Simulation summary

Calculations on the reaction Si-O + H2 → Si-H + H-O of one molecule with one Si-O bond in La2Si2O7 glass (in the product, for one typical 1.61 Å Si–O bond, with the attacked Si bonded to 4 O and the leaving O to 1 Si and 2 La at 95° and 139° to the bond) with r2SCAN+rVV10 (remark: a learned potential made the glass; other bonds change too; the attacked bond doesn't fully break) yield a net Bader charge of the silicon atom under attack of 3.14 e, a Bader charge on the leaving O atom of -1.46 e, a QTAIM charge of the molecule's attacking H atom of -0.69 e and an atoms-in-molecules (AIM) net charge of the transferred hydrogen of 0.63 e.
With r2SCAN+rVV10, we obtain for the reaction Si-Si + HCl → Si-Cl + H-Si of one molecule with one Si-Si bond in amorphous SiOₓ with x = 1.75 (modelled as Si40O70) (at one 2.38 Å bond picked as typical, with the attacked Si bonded to 3 O and 1 Si, and the leaving Si to 3 O and 1 Si at angles of 107°, 108° and 118° to the bond, before the molecule comes) (remark: the glass is a bond-switching model) a net Bader charge of the silicon atom under attack of 2.44 e and a Bader charge on the leaving Si atom of 2.54 e.
With r2SCAN+rVV10, we obtain for the reaction Si-O + NH3 → Si-NH2 + H-O of one molecule with one Si-O bond in amorphous Hf2Si2O5N2 (at one 1.61 Å bond picked for a low product, with the attacked Si bonded to 3 O and 1 N, and the leaving O to 1 Si and 1 Hf at an angle of 97° to the bond, at the transition state) (remark: a learned potential made the glass; the highest of 2 saddles) a net Bader charge of the silicon atom under attack of 3.17 e, a Bader charge on the leaving O atom of -1.42 e, a partial charge (Bader) on the molecule's N of -1.54 e and an atoms-in-molecules (AIM) net charge of the transferred hydrogen of 0.57 e.
Calculations on the reaction Si-CH3 + CH3OH → Si-OCH3 + CH4 of one molecule with one Si-CH3 bond in hydrogenated amorphous silicon carbide (SiC:H) with 42% H (modelled as Si40C44H60) (at one 1.87 Å bond picked for a low transition state, with the attacked Si bonded to 1 H and 3 C, and the leaving C to 3 H and 1 Si at angles of 107°, 112° and 114° to the bond, with the molecule beside it, before it reacts) with r2SCAN+rVV10 (remark: the glass is a bond-switching model) yield a net Bader charge of the silicon atom under attack of 2.70 e, a Bader charge on the leaving C atom of -0.75 e, a partial charge (Bader) on the molecule's O of -1.18 e and an atoms-in-molecules (AIM) net charge of the transferred hydrogen of 0.60 e.